Calculated properties

## c-In₂O₃, Mo–O complex (Mo_In–Oᵢ), charge 0, spin 1/2, on the In site with 6 O at a mean 2.19 Å, about C1 symmetry, nucleus: In with 6 O at 2.12 to 2.22 Å, 3.66 Å from the atom with the most spin
r²SCAN on HSE06 geometries results
NQCC of ¹¹⁵In: 216 MHz
net spin within the atom's Voronoi cell: 0.004 electrons